Computed values

Task: estimate the DFT (r2SCAN) result for a (111)-oriented surface of orthorhombic Co₃Al₂B₂ (Cmmm).
Answer: vacuum work function 4.93 eV

Q: What does DFT (r2SCAN) give for a (010)-oriented surface of monoclinic FeCo₆ (C2/m)?
A: The vacuum work function is 4.87 eV.

Task: estimate the DFT (r2SCAN) result for monoclinic Ba₂Ca(PO₄)₂ (C2/m).
Answer: magnetic moment per atom 0.00 Bohr magnetons per atom

Task: estimate the r²SCAN+U result for triclinic Cu₅Cr₂O₁₀ (P1̄).
Answer: magnetic moment per atom 0.00 Bohr magnetons per atom

Q: What does DFT (r2SCAN) give for monoclinic Ag₂SiS₃ (P2₁/c)?
A: The magnetic moment per atom is 0.00 Bohr magnetons per atom.

Q: What does DFT (r2SCAN) give for NaInO (C2/m)?
A: The formation energy is -1.25 eV/atom.

Q: What does DFT (r2SCAN) give for orthorhombic Zr₂Mn₄P₃ (Amm2)?
A: The G is 83 GPa and the Young's modulus E is 206 GPa.

Q: What does DFT (r2SCAN) give for hexagonal ScFe₆Sn₆ (P6/mmm)?
A: The G is 65 GPa and the Young's modulus E is 163 GPa.

Q: What does DFT (r2SCAN) give for the (10-11) surface of EuGe2-type CaSi2 (P-3m1)?
A: The vacuum work function is 3.58 eV.

Q: What does DFT (PBEsol) give for tetragonal Cr₃P (I4̄)?
A: The mass per unit volume is 6.92 g/cm³, the ΔE vs. competing phases is -55 meV per atom and the electronic DOS g(EF) is 0.91 per eV per atom.
When it is measured, the density is 6.51 g/cm³ (X-ray).

Q: What does r²SCAN+rVV10 give for orthorhombic SrPd (Cmcm)?
A: The incompressibility is 45 GPa.

Q: What does r²SCAN+rVV10 give for a (101)-oriented surface of tetragonal ZrAsS (P4/nmm)?
A: The E_surf is 0.86 J m-2.

Q: What does r²SCAN+rVV10 give for erniggliite (Tl₂SnAs₂S₆)?
A: The incompressibility is 37 GPa.

Task: estimate the DFT (r2SCAN) result for the (20-21) surface of ThFe4Co (P-6m2).
Answer: E_surf 2.05 J m-2

Q: What does r²SCAN+U+rVV10 give for orthorhombic nickel(II) tellurite (NiTeO₃) (Pnma)?
A: The formation energy is -1.19 eV/atom.

Q: What does the RPA on the volume (on r²SCAN's orbitals) give for trigonal GaSiO₃ (P3̄1m)?
A: The RPA equilibrium volume is 11.44 Å³ per atom.